First-principles data

crystal; case; theory; remark; result
gaseous Sc(SH)3; name: tris(sulfanyl)scandium; PBE0-D3(BJ)//ωB97X-D3(BJ); not checked against measurements; "vertical ionisation energy (VIE) 9.53 eV; ionization energy (adiabatic) 8.83 eV; VEA 1.22 eV; EA (adiabatic) 1.52 eV; negative-ion vertical detachment energy 1.78 eV"
gaseous CuCp; name: (cyclopentadienyl)copper; CCSD(T)//ωB97X-D3(BJ); not checked against measurements; "vertical ionisation energy (VIE) 7.77 eV; ionization energy (adiabatic) 7.61 eV; VEA 0.73 eV"
gaseous B(SiH3)3; name: tris(silyl)borane; r2SCAN-D4//ωB97X-D3(BJ); not checked against measurements; "vertical ionisation energy (VIE) 9.55 eV; first adiabatic ionization energy (cation relaxes to a rearranged structure) 8.47 eV; VEA 1.76 eV; EA (adiabatic) 2.16 eV; negative-ion vertical detachment energy 2.46 eV"
gaseous SO2F2; name: sulfuryl fluoride; CCSD(T)//ωB97X-D3(BJ); not checked against measurements; "vertical ionisation energy (VIE) 13.57 eV; ionization energy (adiabatic) 12.97 eV; negative-ion vertical detachment energy 4.11 eV"